crystal; space group; case; theory; remark; result
hexagonal Ru; #194; A-B-A-B sequence of close-packed steps on the (0001)-oriented surface, no reconstruction, monolayer-high; PBEsol; "the same calculation in r2SCAN+rVV10 missed its lab check; not converged with the slab's thickness or the k-mesh"; isolated-step energy per unit length (extrapolated from terrace widths of 4.7 to 14.0 Å) 227.8 meV/Å
near-interface H_i at the Al0.25Ga0.75N(0001)/Al2O3 interface; -; 1.4 Å into the amorphous Al2O3 from interface 1, the Ga face, (0001), of Al0.25Ga0.75N against Al2O3, bonded to 1 H at charge +1, bonded to 1 Al + 1 Ga at charge -1; HISS; "one site in one model; the defect moves or rebonds away from this site; its depth differs with its charge; the same calculation in HSE06 missed its lab check"; Hubbard U of the defect level, U_eff, with q = 0 as the middle charge state -0.63 eV
monoclinic HfZrO4; #7; Cu atom occupying a Hf lattice site, polar orthorhombic phase, Hf and Zr in alternate (001) planes, charge 0, spin 3/2, about C1 symmetry, nucleus: Hf with 7 O at 2.01 to 2.36 Å, 4.01 Å from the atom with the most spin; PBEsol on HSE06 geometries; a lower, rearranged state exists; spin density integrated over the atom's Voronoi cell -0.007 electrons
amorphous SiO2 with 4.1 OH/nm²; -; "reaction HexSH → C6H13S* + H* (by S-H scission, opening one of the surface's Si-O bonds; HexSH = hexanethiol), slab cell with a surface area of 1.45 nm²"; ωB97M-V//r2SCAN+rVV10; "r2SCAN+rVV10 missed its lab check on barriers; a lower path may exist; one patch of a glass that a learned potential made; the saddle covers only part of the step; the slab has a lower form"; "ΔE‡ (from the adsorbed state) 1.84 eV; TS energy relative to separated reactants 0.79 eV"
gas-phase reaction HfCpCl3 + Si(OH)3(Si(OH)3) → Hf(Si(OH)3)CpCl2 + SiCl(OH)3; -; "second reactant: a molecular model of an oxygen vacancy, which is an Si-Si bond; surface modeled: silica"; transition-state theory with Eckart tunneling on PBE0-D3(BJ)//ωB97X-D3(BJ); "not checked against measurements; another of the model's groups binds in the highest saddle, which may lie too low; a far lower saddle may exist"; "base-10 logarithm of the limiting high-pressure rate constant k∞ in cm³ molecule⁻¹ s⁻¹ at 100 °C -25.0; base-10 logarithm of the limiting high-pressure rate constant k∞ in cm³ molecule⁻¹ s⁻¹ at 200 °C -23.7; base-10 logarithm of the limiting high-pressure rate constant k∞ in cm³ molecule⁻¹ s⁻¹ at 300 °C -22.9; base-10 logarithm of the limiting high-pressure rate constant k∞ in cm³ molecule⁻¹ s⁻¹ at 400 °C -22.2"
reduced-density amorphous InGaZnO4 (ρ = 4.75 g cm⁻³); -; O atom (bonded to 3 Ga at 1.84 to 1.96 Å), no defects, quench #6; HSE06 on r2SCAN geometries; "such values missed their lab check; a learned potential made the glass"; NQCC C_Q for ¹⁷O 5.41 MHz
clean W(110); -; "Mo atom (in MoO2; bonded to 2 O, and to 3 W of the surface) of the adsorbed product of the step MoO2Cl* → MoO2* + Cl* (earlier: MoO2Cl2 dissociates at its bond to Cl), adsorbed at an areal density of 0.88/nm²"; r2SCAN ΔSCF on r2SCAN+rVV10 geometries; "its lab check passed, but had no case like this; its calibration, in a metal, may not carry over; the product may have lower forms; less sure for a transition metal in a compound"; Mo 3d5/2 XPS peak position on a Fermi-referenced binding-energy scale calibrated with one measured line 227.30 eV
dissociation of adsorbed MoO(NH2)(OH) into adsorbed MoO(NH)(OH) and H on Mo/N-terminated β-Mo2N(001); -; -; rev-vdW-DF2; this method puts whole depositions too far uphill; energy change of the surface reaction, each species adsorbed on its own 0.09 eV